Simulation summary

r2SCAN+rVV10 gives NpBrClF (R3m) an electron occupation of the 3p subshell per chlorine atom of 5.4, a centre of gravity of the occupied Cl 3p states with respect to the top of the valence band of -3.93 eV, an electron occupation of the 2p subshell per fluorine atom of 5.4 and a centre of gravity of the occupied F 2p states with respect to the top of the valence band of -6.63 eV.
r2SCAN gives hcp In (P63/mmc) an electron occupation of the 5s subshell per indium atom of 1.3, a barycentre of the filled part of the In 5s band referenced to the Fermi energy of -4.44 eV, an electron occupation of the 5p subshell per indium atom of 1.7 and a barycentre of the filled part of the In 5p band referenced to the Fermi energy of -3.64 eV.
r2SCAN+U predicts that Co2(OH)3Br (cobalt hydroxybromide) (C2/m) has an electron occupation of the 3d subshell per cobalt atom of 7.2, a centre of gravity of the occupied Co 3d states with respect to the top of the valence band of -2.86 eV, an electron occupation of the 2p subshell per oxygen atom of 5.2, a centre of gravity of the occupied O 2p states with respect to the top of the valence band of -4.20 eV, an electron occupation of the 1s subshell per hydrogen atom of 0.3 and a centre of gravity of the occupied H 1s states with respect to the top of the valence band of -6.72 eV.
r2SCAN gives GaMn12La2Ge11 (Cm) an electron occupation of the 4p subshell per germanium atom of 3.0 and a barycentre of the filled part of the Ge 4p band referenced to the Fermi energy of -3.33 eV.